DFT results

HISS gives a Mg-on-Hf substitution adjacent to the H interstitial (Mg_Hf–Hᵢ) in monoclinic HfO₂ in #14 (total spin moment of 1 μB in the 0 charge state and 0 μB in the -1 charge state) (remark: one charge is never the lowest (negative U); such values missed their lab check) a vertical emission energy if radiative (electron capture at charge 0) of 3.63 eV.
HSE06 gives a Sc-on-Al substitution adjacent to the H interstitial (Sc_Al–Hᵢ) in w-AlN (total spin moment of 1 μB in the 0 charge state and 0 μB in the -1 charge state) (remark: one charge is never the lowest (negative U); such energies were too low in their lab check) a vertical emission energy if radiative (electron capture at charge 0) of 2.22 eV, a vertical photoionization energy (electron release from charge -1) of 4.56 eV, a vertical emission energy if radiative (hole capture at charge -1) of 1.03 eV and a vertical photoionization energy (hole release from charge 0) of 3.38 eV.